At the HISS level, a Pd₂SnSe₃(0001) slab (space group P-3m1) (film thickness 10.0 Å) shows an electronic DOS in a window of about ±0.2 eV centered on the Fermi energy of 0.482 states/eV per atom. According to GGA-PBEsol, an ordered Ta₀.₅Nb₀.₅W(110) slab (space group Fm-3m) (film thickness 4.5 Å) has an electronic DOS in a window of about ±0.2 eV centered on the Fermi energy of 1.315 states/eV per atom. At the r²SCAN level, HfNb3C2N2 (space group Cm) shows an electronic DOS in a window of about ±0.2 eV centered on the Fermi energy of 0.363 states/eV per atom. According to r²SCAN+D3(BJ), a V₈W(101) slab (space group I4/mmm) (film thickness 11.3 Å) has an electronic DOS in a window of about ±0.2 eV centered on the Fermi energy of 1.226 states/eV per atom. According to optB88-vdW, Hf2ZrC3 (space group I4/mmm) has an electronic DOS in a window of about ±0.2 eV centered on the Fermi energy of 0.133 states/eV per atom. According to HSE06, a Ti₃Nb₂Al₂(0001) slab (space group R-3m) (film thickness 6.7 Å) has an electronic DOS in a window of about ±0.2 eV centered on the Fermi energy of 0.772 states/eV per atom. At the WC level, Mn₂AuC (space group R-3m) shows an electronic DOS in a window of about ±0.2 eV centered on the Fermi energy of 0.616 states/eV per atom, a mean Fermi velocity ⟨v_F⟩ of 2.954 10⁵ m/s, a spin polarization near the Fermi level of -18.20 % and a maximum local spin moment of 2.407 μ_B. At the HSE06 level, a (100) film of Ta4Mo (about 11 Å thick ({210} on the underlying cubic axes), with Nb for the outermost Ta) shows an electronic DOS in a window of about ±0.2 eV centered on the Fermi energy of 0.806 states/eV per atom. At the vdW-DF-C09 level, an Ir₂Ni(001) slab (space group I4/mmm) (film thickness 21.6 Å) shows an electronic DOS in a window of about ±0.2 eV centered on the Fermi energy of 1.432 states/eV per atom. According to r²SCAN+SOC, a Nb₅Bi(100) slab (space group Cmmm) (film thickness 4.6 Å) (remark: doubtful) has an electronic DOS in a window of about ±0.2 eV centered on the Fermi energy of 0.806 states/eV per atom. At the optPBE-vdW level, ordered In₀.₈Al₀.₂As₀.₆Sb₀.₄ (space group R3m) shows an electronic DOS in a window of about ±0.2 eV centered on the Fermi energy of 0.041 states/eV per atom. At the vdW-DF-cx level, an Y₅PtS₄(100) slab (space group I4/mmm) (film thickness 5.9 Å) shows an electronic DOS in a window of about ±0.2 eV centered on the Fermi energy of 0.683 states/eV per atom.